Calculated properties

compound & symmetry & functional & result \\
\hline
lead oxalate & #2 & r2SCAN+rVV10 & electron effective mass at 19° from [1$\bar{1}$$\bar{1}$] 1.5 m_e; electron effective mass at 19° from [01$\bar{1}$] 2.6 m_e; effective mass of electrons at an angle of 7° to the crystallographic a axis 3.0 m_e \\
LiTlSrF$_{6}$ & #149 & DFT (r2SCAN) & effective mass of electrons in the (001) plane 0.84 m_e; electron effective mass along the c axis 0.92 m_e \\
K3Nd2ErO6 & C2/m & DFT (r2SCAN) & electron effective mass at 5° from [101] 0.68 m_e; electron effective mass along b 0.72 m_e; electron effective mass at 9° from [10$\bar{1}$] 0.77 m_e \\
WMoS$_{4}$ & #164 & r2SCAN+rVV10 & effective mass of electrons in the (001) plane 0.54 m_e; electron effective mass along the c axis 5.1 m_e \\
C$_{5}$H$_{10}$Cl$_{3}$MoO$_{2}$ & #2 & r2SCAN+rVV10 & electron effective mass along b 4.5 m_e \\
K3Mg(CO3)(PO4) & Pmmn & DFT (r2SCAN) & electron effective mass along b 0.50 m_e; conduction-band effective mass along a 0.62 m_e; electron effective mass along the c axis 0.72 m_e \\
Sr2NiTeO6 & P21/c & r2SCAN+U & electron effective mass along b 0.39 m_e; electron effective mass at 23° from [101] 0.44 m_e; electron effective mass at 12° from [10$\bar{1}$] 0.45 m_e \\
K2AuPuO6 & I4/mmm & DFT (r2SCAN) & effective mass of electrons in the (001) plane 2.9 m_e \\
Li2VO2F & C2/m & r2SCAN+U & conduction-band effective mass along a 2.6 m_e; electron effective mass along b 3.7 m_e; electron effective mass along the c axis 50 m_e \\
Cs3MnH5 & I4/mcm & DFT (r2SCAN) & effective mass of electrons in the (001) plane 5.8 m_e; electron effective mass along the c axis 6.2 m_e \\
Mg2TiTa2O8 & C2/c & r2SCAN+U & electron m* at 36° relative to the a–b plane normal 2.5 m_e; electron effective mass at 21° from [10$\bar{1}$] 4.2 m_e; electron effective mass along b 11 m_e \\
BaAu$_{2}$O$_{2}$ & #141 & DFT (r2SCAN) & effective mass of electrons in the (001) plane 0.30 m_e; electron effective mass along the c axis 0.65 m_e \\
CdNpBr6 & C2/m & r2SCAN+rVV10 & effective mass of electrons at an angle of 8° to the crystallographic c axis 9.8 m_e; effective mass of conduction electrons along a direction inclined 8° to the reciprocal lattice vector a* 31 m_e \\
CaMo$_{3}$(BO$_{3}$)$_{4}$ & #5 & r2SCAN+U & electron effective mass along b 4.7 m_e; conduction-band effective mass along a 5.2 m_e \\
KAgLa$_{2}$Br$_{8}$ & #10 & r2SCAN+rVV10 & electron effective mass at 5° from [10$\bar{1}$] 13 m_e; electron effective mass along b 18 m_e \\
GdZn$_{3}$As$_{3}$ & #194 & DFT (r2SCAN) & effective mass of electrons in the (001) plane 0.39 m_e; electron effective mass along the c axis 1.9 m_e \\
C11H9N5O & P21 & r2SCAN+rVV10 & conduction-band effective mass along a 1.7 m_e; electron effective mass along b 3.8 m_e; m$_{e}$* (⊥ ab) 10 m_e \\
C$_{11}$H$_{11}$NO$_{2}$ & #11 & r2SCAN+rVV10 & electron effective mass along b 2.8 m_e; effective mass of electrons at an angle of 2° to the crystallographic a axis 3.8 m_e \\
Sr3Bi2Se6 & R-3m & r2SCAN+rVV10 & effective mass of electrons in the (001) plane 0.25 m_e; electron effective mass along the c axis 1.3 m_e \\
LiFeMoO$_{4}$Cl & #11 & r2SCAN+U & electron effective mass along b 2.4 m_e; electron effective mass along the c axis 2.5 m_e \\
BaCaSi & #129 & DFT (r2SCAN) & effective mass of electrons in the (001) plane 0.12 m_e; electron effective mass along the c axis 1.4 m_e \\
K$_{2}$MnU$_{3}$O$_{11}$ & #167 & r2SCAN+U & effective mass of electrons in the (001) plane 44 m_e \\
ErYO$_{2}$Te & #11 & DFT (r2SCAN) & electron effective mass at 10° from [10$\bar{1}$] 0.43 m_e; electron effective mass along b 0.80 m_e; electron effective mass at 18° from [101] 0.99 m_e \\
MgFeAlO$_{4}$ & #74 & r2SCAN+U & conduction-band effective mass along a 16 m_e; electron effective mass along b 19 m_e \\